According to SCAN, wurtzite SiGe has a total energy with respect to the I-4m2 structure of -371.8 meV per atom. At the SevenNet-l3i5 (machine-learned potential) level, low cristobalite (silica) shows a total energy with respect to the I-4m2 structure of -28.10 meV per atom.